First-principles data

According to r2SCAN, orthorhombic barium thorium oxide BaThO3 (space group Pnma, no. 62) has a calculated smallest direct band-gap energy Eg,dir of 4.70 eV.